Simulation summary

Al2AuAgO4 [P-6m2, hexagonal], holes
functional: HSE06 + spin-orbit coupling
max. power factor/τ (T = 300 K): 29 ×10¹⁰ W/(m K² s)
max. power factor/τ (T = 600 K): 55 ×10¹⁰ W/(m K² s)
max. power factor/τ (T = 900 K): 76 ×10¹⁰ W/(m K² s)

Sr4GeTe5 [I4, tetragonal]
functional: r²SCAN and r²SCAN+rVV10
remark: signs depend on the cell's orientation
ionic contribution to the electro-optic coefficient r51: -10.3 pm/V
ionic contribution to the electro-optic coefficient r33: -2.85 pm/V
ionic contribution to the electro-optic coefficient r13: -0.46 pm/V
ionic contribution to the electro-optic coefficient r41: 1.13 pm/V

Sr2MnB2O6 [C2/m, monoclinic]
functional: r²SCAN+U and HSE06
ω_LO,max: 1384 1/cm

Al(TeO3)F [P21/c]
functional: r2SCAN
phonon free energy at 50 K: 73 meV per atom
phonon free energy at 100 K: 72 meV per atom
phonon free energy at 200 K: 64 meV per atom
phonon free energy at 298 K: 50 meV per atom
phonon free energy at 600 K: -29 meV per atom
phonon free energy at 1000 K: -188 meV per atom

AgLaBaTeS2 [Cmcm, orthorhombic]
functional: HSE06 + spin-orbit coupling
S (undoped, τ ∝ 1/DOS, 900 K): -168 μV K⁻¹

Nd3Si2O8Cl [Pnma, orthorhombic]
functional: r2SCAN
root-mean-square displacement of Nd along one axis at 0 K: 0.031 Å
root-mean-square displacement of Si along one axis at 0 K: 0.040 Å
root-mean-square displacement of O along one axis at 0 K: 0.057 Å
root-mean-square displacement of Cl along one axis at 0 K: 0.058 Å

Ta2O5 [C2/m, monoclinic]
functional: r2SCAN
electron Fröhlich coupling constant: 1.88
polaron binding energy for electrons: 160 meV
polaron effective mass m*_p (electron): 0.75 m_0
mean polar LO phonon energy: 84 meV

KCu3S2 [C2/m]
functional: r2SCAN
highest phonon frequency ω_max: 328 1/cm
first moment of the normalized phonon density of states: 153 1/cm
T_D derived from the average phonon frequency: 294 K
largest gap in the phonon spectrum: 14 1/cm
E_ZPE: 28.5 meV per atom
specific heat c_v at 298 K: 0.481 J/g·K

HNO3XeF2 [Pnma, orthorhombic]
functional: r²SCAN+rVV10
rms displacement of Xe along the a axis at 298 K: 0.143 Å
r.m.s. amplitude of vibration of xenon parallel to the b axis at 298 K: 0.167 Å
rms thermal displacement of Xe atoms parallel to c at 298 K: 0.170 Å
rms displacement of N along the a axis at 298 K: 0.147 Å
r.m.s. amplitude of vibration of nitrogen parallel to the b axis at 298 K: 0.174 Å
rms thermal displacement of N atoms parallel to c at 298 K: 0.173 Å

ZnCu2O4 [I4_1/amd, tetragonal], electrons
functional: r²SCAN + spin-orbit coupling
remark: The undoped crystal's own electrons and holes change the coefficient by 10 μV/K or more up to 10¹⁹ per cm³ at 600 K and up to 10²⁰ at 900 K, and the second set's often at heavier doping and lower temperature too. Those values hang on the gap, and on giving electrons and holes the same relaxation time. r2SCAN usually makes a gap too narrow. HSE06 gives these bands a gap of 2.26 eV
600 K Seebeck coefficient when doped to 1e+18 carriers per cubic centimeter: -308 μV K⁻¹
600 K Seebeck coefficient when doped to 1e+19 carriers per cubic centimeter: -544 μV K⁻¹
600 K Seebeck coefficient when doped to 1e+20 carriers per cubic centimeter: -397 μV K⁻¹
600 K Seebeck coefficient when doped to 1e+21 carriers per cubic centimeter: -204 μV K⁻¹

ScYF6 [Fm-3m, cubic], holes
functional: HSE06 + spin-orbit coupling
900 K Seebeck coefficient when doped to 1e+18 carriers per cubic centimeter: 900 μV K⁻¹
900 K Seebeck coefficient when doped to 1e+19 carriers per cubic centimeter: 702 μV K⁻¹
900 K Seebeck coefficient when doped to 1e+20 carriers per cubic centimeter: 504 μV K⁻¹
900 K Seebeck coefficient when doped to 1e+21 carriers per cubic centimeter: 305 μV K⁻¹

Sn2CoBa3O9 [P-3m1, trigonal]
functional: r²SCAN+U
phonon free energy at 50 K: 52 meV per atom
phonon free energy at 100 K: 50 meV per atom
phonon free energy at 200 K: 38 meV per atom
phonon free energy at 298 K: 17 meV per atom
phonon free energy at 600 K: -86 meV per atom
phonon free energy at 1000 K: -280 meV per atom